Computed values

formula  case  functional  remark  result
TiO2 in the rutile structure  (100) film strained 25% of the way to the lattice of RuO2, space group Pnnm  r2SCAN+rVV10  not checked against measurements; its symmetry isn't settled  share of O in the valence band edge 0.98; share of Ti in the conduction band edge 0.97
Ruddlesden-Popper-type Sr4Ti3O10  (001) film at +3% biaxial strain, space group Aea2  r2SCAN+rVV10  not checked against measurements; the Ruddlesden-Popper cell can't hold tilts that may lower it  share of O in the valence band edge 0.98; share of Ti in the conduction band edge 0.88; share of O in the conduction band edge 0.09